compound & space group & case & method & remark & result \\
\hline
bare Cu(111) slab & - & one impact of a neutral 50 eV Ar atom, incident at 30° from the normal, on a line that passes 0.44 Å from Cu at the top and 1.77 Å from Cu at the top, slab at 0 K, depths below the host's highest atom, negative above it & r2SCAN molecular dynamics & one trajectory, not a mean & instantaneous depth of the bombarding particle 23.6 fs into the trajectory -1.10 Å; instantaneous depth of the bombarding particle 32.6 fs into the trajectory -1.33 Å; instantaneous depth of the bombarding particle 48.4 fs into the trajectory -2.06 Å; instantaneous depth of the bombarding particle 64.5 fs into the trajectory -2.88 Å; instantaneous depth of the bombarding particle 72.5 fs into the trajectory -3.30 Å; instantaneous depth of the bombarding particle 88.5 fs into the trajectory -4.14 Å \\
($\bar{1}$11) crystal plane of beta-phase ZrF$_4$, as a surface & - & ligand transfer F* + Zn(C2H5)2 → C2H5* + ZnF(C2H5), which hands C2H5 to a top Zr atom (originally bonded to 6 F), 1.80 nm² cell & transition-state theory on ωB97M-V//r2SCAN+rVV10 & r2SCAN+rVV10 missed its lab check on barriers; a lower path may exist; the products lie above the transition state & log10 of the surface reaction rate constant in s⁻¹ at 150 °C, from the adsorbed state 5.5; log10 of the surface reaction rate constant in s⁻¹ at 250 °C, from the adsorbed state 6.5; log10 of the surface reaction rate constant in s⁻¹ at 350 °C, from the adsorbed state 7.2 \\
gaseous GaH2(OEt) & - & name: ethoxodihydridogallium & G0W0@ωB97X-D3(BJ)//ωB97X-D3(BJ) & - & E$_B$ of occupied level 1 (numbered from the HOMO, degenerate levels grouped) 10.3 eV \\
O-covered Ir(100) at a coverage of 13.6 O atoms/nm², starting from the clean surface & - & removal of one surface atom as IrO3(g), 1.18 nm² cell & RPBE//r2SCAN+rVV10 & not checked against measurements; an upper bound & minimum removal energy over the sites sampled, any ligands coming from the surface 1.91 eV \\
a-HfO$_2$ (6.7 OH/nm²) & - & band of the symmetric Hf-O stretch of O bonded to two Hf (one mode per cell) at the reacting site after the step O-H* + O-HfCl3* → (O)2HfCl2* + HCl (earlier: HfCl4 binds at O-H and loses Cl as HCl), 1.2 nm² cell & r2SCAN+rVV10 & one small patch, and a learned potential made the glass; the product may have lower forms & average length of the stretching bonds 1.963 Å; axial component of the bond's Cartesian interatomic force constant 16.0 eV/Å²; weight of the assigned motion in the band 70 % \\
an O dangling bond (backed by two Hf) near the interface of amorphous HfO2 on monolayer WS2 & - & 1.2 Å into the amorphous HfO2 from interface 2 & TASK & one site in one model; one charge is only metastable; the same calculation in HSE06 missed its lab check & 0/-1 transition energy above the valence-band top of single-layer WS$_2$ -0.34 eV \\
clean (110) surface of tantalum & - & I atom (bonded to 4 Ta of the surface; one of 2 alike) of reacted SiH2I2 (split into SiH (on Ta), H (on Ta) and 2 × I (on Ta)), coverage 0.81 per nm² & RPBE ΔSCF on r2SCAN+rVV10 geometries & not checked against measurements; other products may be lower & BE(I 3d5/2) + Φ(adsorbate-free surface) − BE(I 3d5/2, I bonded to Si in SiH$_2$I$_2$ gas) -1.47 eV \\
amorphous In-Ga oxide (In:Ga = 2:1) & - & O atom (bonded to 1 In and 2 Ga; to 2 In and 2 Ga without the defect; 2.84 Å from the defect) at an O vacancy (charge +2; the missing O was bonded to 1 In and 2 Ga; nearest metals Ga at 2.1 Å, In at 2.2 Å, Ga at 2.6 Å, Ga at 2.8 Å and In at 3.6 Å) & HSE06 on r2SCAN geometries & such values missed their lab check; a learned potential made the glass; includes a lasting rearrangement of the glass & ¹⁷O C_Q 5.17 MHz \\
tetragonal (P42/nmc) HfO2 with Y on 12.5% of the cation sites and W on 6.25% of the cation sites & - & stress-free, one quasi-random Hf26Y4W2O64 cell & HSE06 on r2SCAN+rVV10 geometries & not checked against measurements; the tetragonal cell is distorted, and is tetragonal only on average & ΔE$_{HOMO}$ relative to the polar Pca2_1 phase, aligned at the anions -0.07 eV; lowest unoccupied level relative to that of the polar Pca21 phase, aligned at the anions 0.64 eV \\
a-InZnO (In:Zn = 1:2) & - & O atom (bonded to 1 In and 4 Zn; to 1 In and 3 Zn without the defect; 3.97 Å from the defect) at an O vacancy (charge +2; the missing O was bonded to 2 In and 2 Zn; nearest metals Zn at 2.2 Å, Zn at 2.7 Å, In at 2.8 Å, In at 3.0 Å and Zn at 3.1 Å) & LAK on r2SCAN geometries & such values missed their lab check; a learned potential made the glass & ¹⁷O C_Q -1.25 MHz \\
(110) diamond surface with H coverage & - & neutral S atom on C's site, 1.07 nm² cell & rev-vdW-DF2//r2SCAN+rVV10 & r2SCAN+rVV10 missed its lab check; a carrier lies partly on the slab's underside; its electronic state is in doubt; the reference's carrier lies at the surface, so it depends on that one's depth & surface-layer segregation energy relative to the fifth atomic layer (negative if favorable) -5.70 eV; ΔE$_{seg}$ from the 5th to the 3rd atomic layer (negative favours segregation) -0.54 eV; energy of segregation from the 5th to the 4th atomic layer (negative when favoured) -0.09 eV \\
zircon-type hafnium orthosilicate & - & $\mathrm{Sc_{Hf}}$, charge 0, spin 1/2, about C1 symmetry, nucleus: O with 1 Si at 1.65 Å and 2 Hf at 2.18 to 2.27 Å, 2.45 Å from the atom with the most spin & DD-PBE0 on HSE06 geometries & a lower, rearranged state exists & isotropic part of the ¹⁷O hyperfine tensor -32.2 MHz; A$_{dip}$(¹⁷O) (A∥ = A$_{iso}$ + 2A_dip) -32.6 MHz; e²qQ/h for ¹⁷O 2.94 MHz; Voronoi atomic spin population ρ 0.191 electrons \\
a-InZnO (In:Zn = 1:1) & - & O atom (bonded to 2 In and 2 Zn at 1.98 to 2.39 Å), defect-free, quenched sample 6 & LAK on r2SCAN geometries & such values missed their lab check; a learned potential made the glass & ¹⁷O C_Q -1.74 MHz \\
cubic rhodium metal & Fm$\bar{3}$m, no. 225 & step along [001] on the (110) surface, unreconstructed, one layer high, from the vicinal (430) surface with terraces 9.3 Å wide, for the Rh atom with 6 neighbours within 3.20 Å & PBEsol & - & displacement u$_⊥$ from the bulk lattice site (normal to the vicinal plane, positive outwards) -0.15 Å; mean bond strain with respect to the bulk crystal -2.6 %; occupied d-band center relative to the Fermi level -2.18 eV \\
2H-WSe$_2$ (P63/mmc) substitutionally doped with technetium to 6.7×10²⁰ cm⁻³ (4.17% of the tungsten sites) & - & bulk layered crystal, periodic array of neutral dopants, at the undoped r2SCAN+rVV10 lattice, site symmetry mm2, no spin-orbit coupling & r2SCAN on r2SCAN+rVV10 geometries & not checked against measurements; another form is close in energy, and other methods may prefer it & Tc-projected weight of the conduction-band edge 7.2 %; difference in conduction band edge energy between spin channels (minority minus majority) -0.069 eV \\
reactant complex of the gas-phase oxidative addition Ru(cymene) + CH3OH → RuH(cymene)(CH3O) & - & triplet; cymene: p-cymene & ωB97X-D3(BJ) & - & net charge of the first reactant fragment from Hirshfeld population analysis -0.15 e; net spin population on the first reactant fragment 1.95 \\